| Compound | Case | Theory | Remark | Result |
|---|---|---|---|---|
| Si(110) with adsorbed H covering the rest of the surface | band of the Si-Si stretch of SiH3 bonded to Si (mixed with the motion of the slab's own bonds; one mode per cell) at the reacting site after the step Si2H6(g) → SiH3* + SiH3* (at two bonded surface atoms (bare Si and bare Ge)), 1.3 nm² surface cell | PBEsol | the product may have lower forms; less sure, as it couples to atoms that were held | ν̃_harm 442 cm^-1 |
| α-cristobalite SiO2(101) with 4.9 single silanols per nm² | band of the bend of OH bonded to Hf and Si (mixed with the Si-O stretch of OH bonded to Si; bend of OH bonded to Si; the higher in wavenumber of 2 such; 2 modes per cell) at the reacting site before the step Hf-O-H* + ZnEt2 → Hf-O-ZnEt* + C2H6 (earlier: HfCl4 binds at O-H and loses Cl as HCl, then H2O replaces the grafted group's Cl with OH, releasing HCl (three times)), 1.6 nm² cell | rev-vdW-DF2 | such values missed their lab check in r2SCAN+rVV10 | harmonic band position averaged over modes with intensities as weights 980 cm^-1 |
| (2×1)-reconstructed Ge(100) surface with each dimer capped by one SH and one H and all SH on the same side of the row | band of the Ge-S stretch of SH bonded to Ge (one mode per cell) at the reacting site after the step S-H* + MoO2Cl2 → S-MoO2Cl* + HCl, 1.3 nm² surface cell | rev-vdW-DF2 | the product may have lower forms | ν̃_harm 361 cm^-1 |
| zinc-blende cadmium telluride | cadmium vacancy next to phosphorus replacing tellurium, charge -2, C3v symmetry, local vibrational mode: the 2nd highest of 2 | HSE06 at r2SCAN's lattice | may lie within the host's longitudinal optical band | harmonic vibrational frequency (64-site supercell, single k-point) 165 cm^-1 |